According to PBE, a Ti-on-Sc substitution in monoclinic ScNb3Re2 intermetallic [Cm] (substitution level 1/6) has a substitution energy of 0.34 eV. At the LDA level, a sheet of VSnS4 [P2/m] (1 layer) (remark: doubtful: the cell's symmetry or starting geometry may have kept it from a lower structure) shows a density of states within about 0.2 eV of the Fermi energy of 0.469 states/eV per atom and a spin polarization P close to the Fermi level of 42.29 %. At the PBEsol level, a (100) slab of orthorhombic PtRu2GaAl2 intermetallic [Cmmm] (8.5 Å thick layer) shows a total DOS at the Fermi energy of 0.561 states/eV per atom. According to LDA, rhombohedral CdSnAs2 (cadmium tin arsenide) [R-3m] has a density of states within about 0.2 eV of the Fermi energy of 0.565 states/eV per atom and an average Fermi velocity of 7.632 10⁵ m/s. At the PBE level, a (100) slab of θ-aluminium oxide (17.4 Å thick layer) shows a surface energy γ of 0.61 J/m^2. Experimentally, Al2O3 (phase not stated) has a mean surface energy of 0.9 J/m². According to PBE, As substituting for Sb in AlSb [F-43m] (1 in 16) (remark: doubtful: it includes the strain energy of another functional's geometry) has a substitution energy of -0.47 eV. At the HSE06 level, CdZn3Te4 [Pm] shows a computed E_gap of 1.98 eV. At the LDA level, the (11-20) surface of ScAlN2 [R3m] (6.5 Å film) shows an electron affinity of 2.56 eV. At the PBEsol level, a (100) slab of monoclinic Ir3Ni2 intermetallic [C2/m] (11.3 Å thick layer) shows a surface energy γ of 3.01 J/m^2. According to PBE, a neutral Sb vacancy (next to 4 In and 2 Sb) in monoclinic ordered In0.5Ga0.5Sb [Cm] (32-atom supercell) has a density of states within about 0.4 eV of the Fermi energy of 0.428 states/eV per atom. According to PBEsol, WC-type TaC [P-6m2] has a formation energy from the elements of -0.25 eV per atom. When TaC (Fm-3m) is measured, the formation enthalpy is -144.1 kJ/mol, or -0.7467 eV/atom (298 K). At the RPBE level, a (001) slab of pyrite palladium diselenide (6.1 Å thick layer) (remark: doubtful: it includes the strain energy of another functional's geometry) shows a surface energy γ of -0.20 J/m^2. According to r²SCAN+D3(BJ), a two-dimensional structure of monoclinic WMoS2Se2 [Pm] (2-layer-thick film) has a cleavage energy E_cl of 0.46 J/m^2. At the PBEsol level, a neutral Si-on-C antisite (next to 1 Ge and 3 Si) in GeSiC [P3m1] (24-atom cell) shows a density of states within about 0.4 eV of the Fermi energy of 0.194 states/eV per atom. According to MACE-MPA-0 (machine-learned potential), an O-on-N substitution (next to 3 Al and 3 Y) in trigonal YInAlN3 (yttrium indium aluminum nitride) [P3m1] (substitution level 1/12) has a substitution energy of -2.90 eV. According to revPBE, a Zr-on-Ta substitution in monoclinic TaNbO5 (tantalum niobium oxide) [Pm] (substitution level 1/4) (remark: doubtful) has a substitution energy of 0.60 eV. According to PBEsol, tetragonal ZrAgGe (zirconium silver germanide) [I4/mmm] has a density of states within about 0.2 eV of the Fermi energy of 0.285 states/eV per atom. At the PBE level, trigonal Ca9SnGe2O3 [P-3m1] shows a crystal density of 3.412 g/cm3, a mean nearest-neighbor separation of 2.582 angstrom, a unit cell dimension a of 6.760 angstrom, a c-axis lattice parameter of 8.272 angstrom, an average distance from Sn to its 12 nearest neighbors of 3.394 angstrom and an average distance from Ge to its 12 nearest neighbors of 3.371 angstrom. According to MEAM (force field), a (110) slab of L10 CoPt (9.4 Å thick layer) has a surface energy γ of 2.38 J/m^2. At the SevenNet-0 (machine-learned potential) level, a (11-20) slab of rhombohedral ordered AlP0.5As0.5 [R3m] (11.8 Å thick layer) shows a surface energy γ of 0.70 J/m^2. At the PBE level, cubic ScGa intermetallic [Pm-3m] shows a formation energy from the elements of -0.59 eV per atom. According to PBE, Fe substituting for Ru in RuCo3GeSi3 [R3] (1 in 4) has a unit cell dimension a of 6.402 angstrom, a c-axis lattice parameter of 7.973 angstrom, an average nearest-neighbor distance at the 13-coordinate dopant site of 2.580 angstrom and a change in average atomic volume of -1.231 %. According to PBEsol, a sheet of W2MoTe2SSe3 has a mixing energy relative to isostructural W2MoS3Se3 and W2MoTe3Se3 sheets of 2.988 meV per atom. According to PBE, monoclinic In2Ga2PSbAs2 [C2] has an average distance from As to its 4 nearest neighbors of 2.600 angstrom and an average distance from Sb to its 4 nearest neighbors of 2.743 angstrom.